Computed values

1. TaPt (Cmcm): PBEsol ν$_{VRH}$ 0.390, polycrystalline longitudinal sound velocity 4.210 km s⁻¹, speed of sound (shear waves, polycrystal) 1.786 km s⁻¹, θ$_D$ from elastic constants 237.1 K
2. Ba$_3$SrCa$_2$F$_6$ (C2/m): SevenNet-l3i5 (machine-learned potential) (remark: doubtful: it relaxed to a cell whose proportions differ from the given one's by over 8%) volume 28.6 Å³/atom
3. Ta$_6$C$_5$ (C2/m): MACE-MPA-0 (machine-learned potential) lowest optical-branch frequency at the BZ center (negative for an imaginary mode) 103.1 cm-1
4. Sr$_2$SnPbBr$_8$ (C2/m): r2SCAN+rVV10 density ρ 4.443 g/cm^3, average nearest-neighbor distance ⟨d$_{NN}$⟩ 3.014 angstrom, lattice parameter a 12.39 angstrom, unit cell dimension b 8.897 angstrom, length of lattice vector c 9.891 angstrom, conventional unit-cell parameter β 128.6 degrees
5. MgHfO$_3$ (R3c): HSE06 (remark: doubtful: it includes the strain energy of another functional's geometry) heat of formation -3.37 eV atom⁻¹
6. CaF2 (Fm-3m), +3% biaxial strain in the (110) plane: HSE06+BSE E$_b$ (lowest direct exciton) 1.328 eV, E$_X$ (lowest bright state) 7.979 eV, 589 nm refractive index with excitonic contributions included 1.570; vs lab value: unstrained CaF2 (Fm-3m): exciton binding energy = 1 eV (single crystal, from exciton peak to conduction band bottom, spectra accuracy about 0.6 eV, X-ray emission/quantum yield spectra); unstrained CaF2 (fluorite, Fm-3m): refractive index = 1.42 (polycrystal, at 2000 nm)
7. BaSrCl$_4$ (P4/nmm), 2 + 2 superlattice: PET-MAD-S 1.6 (machine-learned potential) heat of formation -2.92 eV atom⁻¹
8. Hf$_5$S$_3$Se$_5$Te$_2$ (P3m1): rVV10 theoretical bandgap 0.00 eV
9. MgSc$_3$Mn$_2$ (P4/mmm): HSE06 (remark: doubtful: it relaxed to a cell whose proportions differ from the given one's by over 8%) volume 21.7 Å³/atom
10. HfRuCoAl (F$\bar{4}$3m), on the lattice of HfRuIrAl: LDA magnetic moment per atom 0.00 μB per atom
11. Mg$_2$CdZnTe$_4$ (R3m): PBEsol+D3(BJ) heat of formation -0.51 eV atom⁻¹
12. Ca$_3$S$_2$Te (P$\bar{3}$m1): TASK directional harmonic mean hole mass ⟨1/m$_h$*⟩⁻¹ 0.533 m_e